First-principles data

Cd3ZnS3Te [Pm] / MACE-MPA-0+D3(BJ) (machine-learned potential) (remark: without LO-TO splitting) / highest-frequency Γ mode without LO–TO splitting 284 cm⁻¹
HfPdCuIn [F-43m] / PBEsol / density of states within about 0.2 eV of the Fermi energy 0.384 states/eV per atom / avg. Fermi velocity v_F 5.168 10⁵ m/s / isotropic shear modulus μ (Hill approximation) 42.76 GPa / Young's modulus (Voigt–Reuss–Hill average) 117.2 GPa / elastic stiffness c11 173.0 GPa / elastic stiffness c12 140.1 GPa
tetragonal MgCu₂SiS₄ [I-42m, #121] / r²SCAN / lowest zone-centre optic mode frequency (negative when imaginary) 86.67 cm⁻¹ / average electronic part of the relative permittivity 6.057 / polarization-averaged long-wavelength refractive index 2.461 / optical birefringence (extraordinary minus ordinary) 0.089
monoclinic strontium zinc lead telluride Sr₂ZnPbTe₄ [P2/m, #10] / PET-OMAD-S (machine-learned potential) / isotropic shear modulus μ (Hill approximation) 16.57 GPa / Young's modulus (Voigt–Reuss–Hill average) 43.59 GPa / Poisson's ratio (Hill) 0.316 / polycrystalline longitudinal elastic wave velocity v_l 3.158 km s⁻¹ / transverse elastic wave velocity in the polycrystal 1.639 km s⁻¹ / Debye temperature (elastic) 171.6 K
tetragonal lithium copper bismuth sulfide LiCu₂BiS₄ [I-42m, #121] / HSE06 / bulk elastic modulus 51 GPa
monoclinic Ag₂Al₂STe₂Se [C2, #5] / LDA (remark: doubtful: it includes the strain energy of another functional's geometry) / ΔH_mix relative to Ag₂Al₂STe₃ (C2) and Ag₂Al₂SSe₃ (C2) 13.50 meV/atom
hexagonal silver gold iodide AgAuI₂ [P6₃/mmc, #194] / r²SCAN / CBM effective mass 0.26 m_0
rhombohedral Li₂LaO₆I [R-3, #148], under an applied pressure of 8 GPa / PBEsol / average volume per atom 11.7 Å³ per atom
LaAgSi [I41md], -1.2% biaxial strain in the (001) plane / PBEsol (remark: without LO-TO splitting) / highest-frequency Γ mode without LO–TO splitting 311 cm⁻¹
monoclinic Hf-Zr-Ti-Al compound HfZr₂Ti₃Al₆ [C2/m, #12] / PET-OMat-S (machine-learned potential) / formation energy -0.40 eV atom⁻¹
trigonal barium magnesium oxide BaMg₂O₃ [P-3m1, #164] / r²SCAN / CBM effective mass 0.61 m_0
trigonal ScHf₃C₂S₂ [P3m1, #156] / SevenNet-0 (machine-learned potential) / bulk elastic modulus 160 GPa